{"compound": "RbNaBi2O4", "space_group": "C2", "method": "HSE06@PBE", "calculated band-gap energy [eV]": 3.15}
{"compound": "HfO2", "space_group": "I41/amd", "system": "on the lattice of TiO2", "method": "PBEsol", "lowest Γ-point phonon frequency excluding acoustic modes (imaginary reported as negative) [cm-1]": -177.0, "mean electronic dielectric constant ε_∞": 4.277, "observed": "unstrained HfO2 (phase not stated): electronic permittivity 4 (from refractive index squared)"}
{"compound": "LuScSi2O7", "space_group": "C2", "system": "+3% biaxial strain in the (001) plane", "method": "PBE", "calculated E_g^dir [eV]": 4.543}
{"compound": "willemite-II Si3N4", "system": "-1.5% uniaxial strain along [111]", "method": "GFN1-xTB (tight binding)", "strain energy [meV/atom]": 2.418, "σ_uniaxial (tensile > 0) [GPa]": -4.984}